Computed values

1. TaSnSe<sub>4</sub> (No. 164), Al substituting for Sn (Al<sub>Sn</sub>), substituted fraction x = 1/4: PBE+D3(BJ) a 3.602 Å, cell length c 12.10 Å, average distance from the impurity site to the 6 nearest atoms 2.549 Å, lattice volume change on a per-atom basis -2.469 %